DFT results

We ran LAK with a full core hole on r2SCAN geometries on an O atom (neighbours Ga at 1.82 Å (which has 4 O), Ga at 1.86 Å (5 O), Zn at 2.07 Å (5 O)) in reduced-density amorphous InGaZnO4 (ρ = 5.53 g cm⁻³) (pristine structure from quench run 2, 1 eV line broadening, absolute energy scale set by the measured peak of ZnO) (remark: not checked against measurements; a learned potential made the glass) and found that its absolute height of the 1st of 2 peaks in the oxygen K-edge absorption spectrum is 1.13 Mb and its cross section at the 2nd of 2 maxima in the O K-edge NEXAFS is 0.47 Mb.